DFT results

We ran r²SCAN+rVV10 on the reaction Sr-O + H2 → Sr-H + H-O of one molecule with one Sr-O bond in glassy SrTiO₃ (at one 2.54 Å bond picked for a low transition state, with the attacked Sr bonded to 7 O, and the leaving O to 1 Ti and 3 Sr at angles of 100°, 104° and 146° to the bond, with the molecule beside it, before it reacts) (remark: a learned potential made the glass; other bonds change too) and found that its QTAIM charge of the attacked Sr center is 1.62 e, its AIM charge on the departing oxygen atom is -1.25 e, its Bader charge of the molecule-derived attacking H is -0.09 e and its Bader charge of the transferred hydrogen is 0.06 e.